Simulation summary

Calculations on a surface O atom (bonded to H and 2 Sn; donating an H bond to O; 0.7 Å below the surface's top heavy atom; one of 6 alike) of hydroxylated rutile SnO2(110), with 4.7 terminal OH and 4.7 bridging OH per nm² with HSE06 ΔSCF on r2SCAN+rVV10 geometries (remark: its lab check passed, but had no case like this) yield an O 1s CEBE (vs. vacuum, calibrated to one measured line) of 537.33 eV and a binding energy offset of the oxygen 1s photoemission peak from the substrate's own peak of 1.29 eV.

Calculations on the reaction CH3C(CH2)(O)C(CH2)CH2* → CH3C(CH2)(O)C(CH)CH2* + H* on Ru(10-11) with rev-vdW-DF2 (remark: this method missed its lab check) yield an activation energy (E_a) relative to the adsorbed reactant state of 0.49 eV.

Calculations on cleavage of the CrOCl(NH2)–O bond in gas-phase CrO2Cl(NH2) with r2SCAN-D4//ωB97X-D3(BJ) (remark: not checked against measurements; the double hybrid and the other functionals disagree) yield a BDE(0 K) of 5.17 eV.

Calculations on the third transition state in the aqueous cleavage of the Ge-Ge bond of GeH(GeH3)F-GeH3 (a cluster model of germanium) by HF (3 further explicit waters, etchant at 1 mol/L, associative path; at this point: 2 H transfers) with ωB97M-V/SMD//B3LYP-D4 yield a central Ge atomic charge (IAO) of 1.14 e and an IAO partial charge of the leaving germanium atom of -0.36 e.

Calculations on gaseous Y(SH)3 with PBE0-D3(BJ) yield a d_Y-S (central atom-ligand bond) of 2.544 Å, an IAO atomic charge at the Y center of 1.18 e and an atoms-in-molecules (AIM) charge of the central Y atom of 2.02 e.

With PBE0-D3(BJ)//ωB97X-D3(BJ), we obtain for the gas-phase ion-pair formation e⁻ + SnMe3(CF3) → SnMe2(CF3)⁺ + CH3⁻ + e⁻ (remark: not checked against measurements) a thermochemical threshold E_th(0 K) of 10.08 eV.

Calculations on gaseous InH3(NCMe) (name: (acetonitrile)trihydridoindium) with ωB97X-D3(BJ) yield an E_ZPE of 1.772 eV.

With binary-encounter-Bethe (BEB) theory on Hartree-Fock orbitals with an ωB97M-V threshold, we obtain for gaseous SnF(OH)2 (name: fluorodihydroxotin) (remark: not checked against measurements) a Maxwellian electron-impact ionization rate coefficient at T_e = 2 eV of 9.7e-17 m³/s, a Maxwellian electron-impact ionization rate coefficient at T_e = 3 eV of 8.7e-16 m³/s, a Maxwellian electron-impact ionization rate coefficient at T_e = 5 eV of 6.6e-15 m³/s and a Maxwellian electron-impact ionization rate coefficient at T_e = 10 eV of 4.1e-14 m³/s.

Calculations on an O atom (bonded to 2 Ga and 2 Zn at 1.86 to 2.32 Å) in amorphous Ga-Zn oxide (Ga:Zn = 1:1) (defect-free, quenched sample 2) with DFT (r2SCAN) (remark: such values missed their lab check; a learned potential made the glass; the sign means little, as η is near 1) yield a nuclear quadrupole coupling constant C_Q of ¹⁷O of -3.33 MHz and a quadrupolar asymmetry of 0.99.

Calculations on the gas-phase ion-pair formation e⁻ + TaMe4 → TaMe3⁺ + CH3⁻ + e⁻ with B2GP-PLYP-D3(BJ)//ωB97X-D3(BJ) (remark: not checked against measurements; a structure keeps a stray imaginary mode) yield a thermochemical threshold E_th(0 K) of 9.21 eV.

Calculations on the gas-phase oxidative addition Pt(CH3)2(cod) + HCl → PtH(CH3)2(cod)Cl (cod: 1,5-cyclooctadiene) with ωB97M-V//ωB97X-D3(BJ) yield a quantum tunnelling correction factor at 100 °C from the Eckart model for the highest transition state of 1.3, a quantum tunnelling correction factor at 200 °C from the Eckart model for the highest transition state of 1.2, a quantum tunnelling correction factor at 300 °C from the Eckart model for the highest transition state of 1.1 and a quantum tunnelling correction factor at 400 °C from the Eckart model for the highest transition state of 1.1.

With r2SCAN ΔSCF on r2SCAN+rVV10 geometries, we obtain for a surface Zn atom (bonded to 3 O, and to O of the adsorbate; 1.6 Å below the adsorbate-free surface's top heavy atom) beside intact adsorbed Si(OEt)4 on bare amorphous InGaZnO4 substrate (adsorbed at a surface density of 0.86 × 10¹⁴ per cm²) (remark: its lab check passed, but had no case like this; one small patch, and a learned potential made the glass; at best metastable, as a reacted form is lower) a binding energy offset of the zinc 2p3/2 photoemission peak from the substrate's own peak of 0.18 eV, an initial-state part of BE(Zn 2p3/2) − BE(substrate Zn 2p3/2) of 0.02 eV and a final-state (screening) contribution to the Zn 2p3/2 binding energy shift from the substrate line of 0.16 eV.